Computed values

monoclinic hafnium(IV) oxide in P21/c, V_O–In_Hf complex, on O bonded to 3 Hf at 2.08 Å on average, magnetization 1 μB per cell at charge 0 and 0 μB per cell at charge -1 | HISS (remark: one charge is never the lowest (negative U); such values missed their lab check) | vertical emission energy if radiative (electron capture at charge 0) 1.00 eV | vertical photoionization energy (electron release from charge -1) 4.21 eV